{"compound": "TiAg3LiS4", "space_group": "P-43m", "method": "PBEsol+U", "bulk modulus [GPa]": 37}
{"compound": "PbIrZrLi", "space_group": "F-43m", "method": "DFT-PBEsol", "bulk modulus [GPa]": 140}
{"compound": "ScAg3Cl6", "space_group": "R-3", "method": "DFT (LDA)", "bulk modulus [GPa]": 50}
{"compound": "RbGeP", "space_group": "R3m", "method": "DFT (LDA)", "bulk modulus [GPa]": 41}
{"compound": "ScMgTlCl6", "space_group": "P312", "method": "DFT-PBEsol", "bulk modulus [GPa]": 21}
{"compound": "ScIn5N6", "space_group": "P31m", "method": "DFT-PBEsol", "bulk modulus [GPa]": 138}
{"compound": "ZnLiSbO4", "space_group": "I-4", "method": "SevenNet-l3i5+D3(BJ) (machine-learned potential)", "bulk modulus [GPa]": 45}
{"compound": "La2Ag2ON3", "space_group": "Pm", "method": "hybrid DFT (HSE06)", "bulk modulus [GPa]": 88}
{"compound": "In2SrP2", "space_group": "R-3m", "method": "DFT (r2SCAN)", "bulk modulus [GPa]": 57}
{"compound": "HfZr3CN3", "space_group": "Pm-3m", "method": "DFT-PBEsol", "bulk modulus [GPa]": 266}
{"compound": "Fr3TeS", "space_group": "P-6", "method": "PET-MAD-S 1.6 (machine-learned potential)", "bulk modulus [GPa]": 14}
{"compound": "CoBaF6", "space_group": "R-3m", "method": "DFT-PBEsol", "remark": "doubtful", "bulk modulus [GPa]": 57}
{"compound": "Al4NP2Sb", "space_group": "P3m1", "method": "PET-OMat-S (machine-learned potential)", "bulk modulus [GPa]": 78}
{"compound": "Rb2KTlI4", "space_group": "P2/m", "method": "DFT-PBEsol", "bulk modulus [GPa]": 13}
{"compound": "Tl6Si5", "space_group": "R-3c", "method": "PET-MAD-S 1.6 (machine-learned potential)", "bulk modulus [GPa]": 46}
{"compound": "Ni2Si3", "space_group": "P63/mmc", "method": "PET-OMAD-S (machine-learned potential)", "bulk modulus [GPa]": 162}
{"compound": "YCsS2O8", "space_group": "P-3m1", "method": "DFT-PBEsol", "bulk modulus [GPa]": 26}
{"compound": "PdSe2Br2Cl4", "space_group": "P-1", "method": "rVV10", "bulk modulus [GPa]": 15}
{"compound": "W2GeP", "space_group": "P4mm", "method": "hybrid DFT (HSE06)", "bulk modulus [GPa]": 244}
{"compound": "Te4Sb3AsBr4", "space_group": "Cm", "method": "rVV10", "bulk modulus [GPa]": 24}
{"compound": "Sr2PBr", "space_group": "I41/amd", "method": "PET-OMAD-S (machine-learned potential)", "bulk modulus [GPa]": 32}
{"compound": "Ca2BaNa3P2Sb", "space_group": "Amm2", "method": "DFT-PBEsol", "bulk modulus [GPa]": 38}
{"compound": "HfScN2", "space_group": "P63/mmc", "method": "DFT-PBEsol", "bulk modulus [GPa]": 236}
{"compound": "ZnAgAu2", "space_group": "Pm", "method": "DFT-PBEsol", "bulk modulus [GPa]": 141}
{"compound": "TaNb2Ru3Ni3Cu3", "space_group": "P-1", "method": "DFT-PBEsol", "bulk modulus [GPa]": 239}
{"compound": "SnSr2F8", "space_group": "C2/m", "method": "SevenNet-0 (machine-learned potential)", "bulk modulus [GPa]": 52}
{"compound": "AgAuCa", "space_group": "Imm2", "method": "hybrid DFT (HSE06)", "bulk modulus [GPa]": 58}
{"compound": "Ga2In4Sb5As", "space_group": "P3m1", "method": "DFT-PBEsol", "bulk modulus [GPa]": 47}
{"compound": "YTaN2", "space_group": "R-3m", "method": "PET-OMAD-S (machine-learned potential)", "bulk modulus [GPa]": 240}
{"compound": "CdMgRb2F6", "space_group": "Fm-3m", "method": "vdW-DF-C09", "bulk modulus [GPa]": 65}
{"compound": "CaCdSn3O8", "space_group": "Cm", "method": "MACE-MPA-0+D3(BJ) (machine-learned potential)", "bulk modulus [GPa]": 116}
{"compound": "VMo3", "space_group": "Cmcm", "method": "DFT-PBEsol", "bulk modulus [GPa]": 260}